{"formula": "the reaction SiH2I2* → SiHI2* + H* on Ni-terminated δ-Ni2Si(100) (axes b < a < c) precovered with 5.7 CO per nm²", "case": "1.05 nm² cell", "xc": "rev-vdW-DF2", "remark": "this method missed its lab check on clean surfaces' barriers; the layer rearranges into a higher form than its reference, and a lower one may exist; no saddle was found on the path", "energy of the highest point on the proposed reaction path with respect to the isolated adsorbed products [eV]": 0.29, "E_max of the proposed path vs. gas-phase reactant [eV]": -1.65, "E_max(covered) − E_max(clean) along the proposed path, each referenced to the gas [eV]": 0.81}
{"formula": "amorphous In-Ga mixed oxide with a molar In-to-Ga ratio of 2:1", "case": "O atom (bonded to 1 In and 2 Ga; 3.16 Å from the defect) at an O vacancy (charge +2; the missing O was bonded to 2 In and 1 Ga; nearest metals Ga at 2.1 Å, In at 2.3 Å, In at 2.4 Å, In at 3.4 Å and In at 3.6 Å)", "xc": "LAK on r2SCAN geometries", "remark": "such values missed their lab check; a learned potential made the glass", "¹⁷O C_Q [MHz]": 5.68}
{"formula": "amorphous phase of In-Ga-Zn-O with 3:1:2 cation stoichiometry", "case": "Zn atom (bonded to 4 O; 3.38 Å from the defect) at an O vacancy holding two H (charge 0; as two H on metals; the missing O was bonded to 1 In and 2 Zn; nearest metals Zn at 2.0 Å, In at 2.0 Å, Zn at 2.3 Å, In at 3.2 Å and Ga at 3.5 Å)", "xc": "r²SCAN", "remark": "such values missed their lab check; a learned potential made the glass", "⁶⁷Zn quadrupole coupling constant (C_Q) [MHz]": -30.6, "electric field gradient asymmetry parameter": 0.63}
{"formula": "Ag", "sg": "#225", "case": "substitutional As solute on the Ag site at a coherent (111) twin boundary", "xc": "r2SCAN (VASP)", "ΔV_rel at a site remote from the fault plane [Å3]": -3.2}
{"formula": "reaction CO* → C* + O* on Co/Si-terminated CoSi(100) precovered with 3.4 CO per nm²", "case": "1.17 nm² surface supercell", "xc": "RPBE//rev-vdW-DF2", "remark": "the surface itself rearranges", "reverse activation barrier from the separately adsorbed products [eV]": 1.09}
{"formula": "product complex of the gas-phase abstraction Rh(MeCp)(chd) + O → Rh(cyclo[CH2CHCHCHCHCH])(MeCp) + OH", "case": "triplet; chd: 1,3-cyclohexadiene", "xc": "PBE0-D3(BJ)//ωB97X-D3(BJ)", "remark": "not checked against measurements", "enthalpy relative to the separated reactants at 298 K [kJ/mol]": -254.5}
{"formula": "substitutional In impurity at a lattice site 0.7 Å beneath the (111) surface of Mo", "xc": "BEEF-vdW on rescaled rev-vdW-DF2 geometries", "remark": "the same calculation in rev-vdW-DF2 missed its lab check on pure metals", "E_form(In_Mo) with respect to InH3(g) − 3/2 H2(g) and solid Mo [eV]": -2.05, "segregation energy ΔE_seg referenced to a like site 5.2 Å beneath the surface (negative values favour this site) [eV]": -1.55}
{"formula": "amorphous InGaZnO4 with 6.9 OH/nm²", "case": "reaction O-HfCl3* + H2O → O-HfCl2(OH)* + HCl (co-reactant's ligand exchange; following O-H* + HfCl4 → O-HfCl3* + HCl; the grafted Hf is bonded to one O and one OH of the surface), surface cell area 1.16 nm²", "xc": "transition-state theory on rev-vdW-DF2//r2SCAN+rVV10", "remark": "r2SCAN+rVV10 missed its lab check on barriers; a higher saddle may lie on the way; one patch of a glass that a learned potential made; other bonds change too; the products lie above the transition state; the reference surface relaxed to a lower form; the saddle may be that of another motion", "lg(r/s⁻¹) per free surface site, gas → TS, 1 Torr, 300 °C": 2.4, "lg(r/s⁻¹) per free surface site, gas → TS, 1 Torr, 400 °C": 2.6, "log10 of the rate constant in s⁻¹ from the adsorbed state at 100 °C": -1.1, "log10 of the rate constant in s⁻¹ from the adsorbed state at 200 °C": 2.1, "log10 of the rate constant in s⁻¹ from the adsorbed state at 300 °C": 4.2, "log10 of the rate constant in s⁻¹ from the adsorbed state at 400 °C": 5.7}
{"formula": "the gas-phase ion-pair formation e⁻ + Fe(C6H6)(C4H6) → Fe(C4H6)⁻ + C6H6⁺ + e⁻", "case": "ligand: butadiene", "xc": "r2SCAN-D4//ωB97X-D3(BJ)", "remark": "not checked against measurements; the double hybrid and the other functionals disagree; a ground state's spin is unsure", "reaction threshold energy from thermochemistry at 0 K [eV]": 10.84}
{"formula": "wurtzite ZnO containing 16.7 at.% calcium relative to total cations", "case": "stress-free, single Zn40Ca8O48 special quasirandom structure, collective polarization reversal through the hexagonal-BN-like intermediate", "xc": "HSE06 on r2SCAN+rVV10 geometries", "remark": "not checked against measurements", "polarization reversal barrier [meV per formula unit]": 103.9}
{"formula": "bixbyite In2O3", "sg": "Ia-3", "case": "N on O's site next to Zn on In's site, charge -1, spin 1/2, on the In site with 6 O at a mean 2.19 Å, about C1 symmetry, nucleus: In with 5 O at 2.15 to 2.28 Å and 1 N at 2.16 Å, 2.16 Å from the atom with the most spin", "xc": "DD-PBE0 on HSE06 geometries", "remark": "the isotropic part lacks core polarization", "isotropic part of the ¹¹⁵In hyperfine interaction [MHz]": -188, "¹¹⁵In anisotropic HF coupling A_aniso (A∥ = A_iso + 2A_aniso) [MHz]": -3.68}
{"formula": "aqueous species Au(NO3)2⁻", "case": "linear, singlet, ligand bound by 2 O; ligand, in any protonation state: nitrate", "xc": "B3LYP-D4/C-PCM with 12 explicit outer waters", "average Au–O bond distance to the ligand [Å]": 2.054, "no. of H-bonds donated to outer H₂O": 0.00, "number of hydrogen bonds accepted from outer-sphere water molecules": 5}
{"formula": "acidic hydrolytic scission of Si-H in the SiGe cluster model Si(GeH3)3-H by H3O⁺ in water", "case": "with 3 extra water molecules treated explicitly, 1 mol L⁻¹ etchant, direct pathway involving no adduct", "xc": "ωB97M-V/SMD//B3LYP-D4", "remark": "this method missed its lab check; the change with temperature is unreliable; probably too high, as the hydronium must stay beside the bond", "Gibbs free energy barrier at 80 °C (largest rise from the reactants or any preceding minimum) [kJ/mol]": 151.4, "per-bond log10 TST rate (rate in s⁻¹) for 1 M etchant at T = 80 °C": -9.5, "Gibbs free energy barrier at 160 °C (largest rise from the reactants or any preceding minimum) [kJ/mol]": 166.2, "per-bond log10 TST rate (rate in s⁻¹) for 1 M etchant at T = 160 °C": -7.1}
{"formula": "amorphous Al2O3 with 7.2 F per nm²", "case": "C atom (bonded to H, O and 2 C) of intact adsorbed AlMe2(OiPr), coverage 0.90 per nm²", "xc": "r2SCAN ΔSCF on r2SCAN+rVV10 geometries", "remark": "its lab check passed, but had no case like this; one small patch, and a learned potential made the glass; the surface is metastable, as it has a lower form; a bond of the surface opens", "C 1s BE (vs. E_vac of the adsorbate-free surface, one-point calibration to experiment) [eV]": 292.74}
{"formula": "Al", "sg": "Fm-3m", "case": "randomly placed Ga atoms on Al sites, 5.8 per 100 lattice sites", "xc": "GGA-PBEsol", "electronic density of states at the Fermi energy, N(E_F) [states/(eV atom)]": 0.40}
{"formula": "SiF4 adsorbed on Ir(100)", "xc": "optB88-vdW//rev-vdW-DF2", "remark": "the same calculation in rev-vdW-DF2 missed its lab check on binding energies", "adsorption free energy in the harmonic approximation at 200 °C and 10 Pa [eV]": 0.78, "adsorption free energy in the harmonic approximation at 300 °C and 10 Pa [eV]": 0.99, "adsorption free energy in the harmonic approximation at 400 °C and 10 Pa [eV]": 1.20}
{"formula": "zinc blende Zn0.67Mg0.33O with Ca on 8.33% of the cation sites", "case": "stress-free, one quasi-random Zn28Mg16Ca4O48 cell", "xc": "r²SCAN", "remark": "not checked against measurements", "total energy difference with respect to the wurtzite phase [meV per formula unit]": 31.7}
{"formula": "TaSi2", "sg": "P6222", "case": "dissolved Os, rich limits set by the pure elements or spontaneous vacancies, ignoring other compounds", "xc": "PBEsol on r2SCAN geometries", "remark": "the same calculation in r2SCAN missed its lab check; this route is in doubt", "Ta-rich equilibrium activation enthalpy of diffusion via V_Ta, with its most stable site as the zero of energy [eV]": 8.82, "equilibrium activation energy for diffusion by the Ta vacancy mechanism, relative to its most stable site (Si-rich limit) [eV]": 7.07}
{"formula": "Al(CH3CH(CH2)CH3)3 surface species on the Al-terminated (10-11) facet of Ni2Al3", "xc": "r2SCAN+rVV10//rev-vdW-DF2", "remark": "the same calculation in rev-vdW-DF2 missed its lab check; some starts fell apart, so it may be short-lived", "E_ads (negative if bound) [eV]": -1.59, "formation energy E_f with respect to solid aluminum and gaseous CH4 and H2 [eV]": 7.17}
{"formula": "W", "sg": "#229", "case": "ordered alloy with Si substituting for 1 of 16 W atoms, W15Si (Pm-3m), neutral cell", "xc": "RPBE", "mean a-axis lattice parameter in terms of the host cell [Å]": 3.181}
{"formula": "Mg_i in amorphous Nb2O5", "case": "q = +2 e, averaged over the simulation cells", "xc": "r²SCAN", "remark": "not checked against measurements; a learned potential made the glass", "barrier for 10 Å migration out of its deepest site [eV]": 1.63}
{"formula": "H/4H-SiC(0001) at a coverage of one H on every surface Si site", "case": "etch step (*C)3Si• + C2F6(g) → (*C)3SiF + CF3(CF2)(g) (the dangling bond taking F from C2F6), 0.98 nm² supercell", "xc": "RPBE//r2SCAN+rVV10", "remark": "r2SCAN+rVV10 missed its lab check on barriers; on the hexagonally stacked one of this polytype's two terraces; semilocal DFT tends to lower or remove radicals' barriers", "ΔE‡ relative to the adsorbed reactants [eV]": 0.93, "energy of the transition state with respect to the infinitely separated reactants [eV]": 1.00, "ΔE‡_rev (adsorbed products → TS) [eV]": 2.07, "max(E_later − E_earlier) over all pairs of states on the reaction pathway, desorption included [eV]": 1.00}
{"formula": "H/Si0.5Ge0.5(100)-(2×1) with two H per dimer, one on each atom", "case": "surface Si atom (bonded to H, Si and Ge, and to C of the adsorbate; 0.1 Å above the adsorbate-free surface's top heavy atom) beside reacted ZnMe2 (split into CH3Zn (on Ge) and CH3 (on Si)), adsorbate coverage of 0.82 per nm²", "xc": "r2SCAN ΔSCF on r2SCAN+rVV10 geometries", "remark": "its lab check passed, but had no case like this; one random arrangement of the alloy; other products may be lower", "Si 2p3/2 BE (vs. E_vac of the adsorbate-free surface, one-point calibration to experiment) [eV]": 104.38, "Si 2p3/2 chemical shift referenced to the substrate's own Si 2p3/2 line [eV]": 0.42, "Si 2p3/2 initial-state shift vs. the substrate line [eV]": -0.07, "Si 2p3/2 core-level shift from the substrate line (final-state part only) [eV]": 0.49}
{"formula": "gas-phase dissociative electron attachment e⁻ + GeMe3(dmp) → GeMe2(dmp) + CH3⁻", "case": "dmp: 3-dimethylaminopropyl", "xc": "B2GP-PLYP-D3(BJ)//ωB97X-D3(BJ)", "remark": "not checked against measurements", "reaction threshold energy from thermochemistry at 0 K [eV]": 3.38}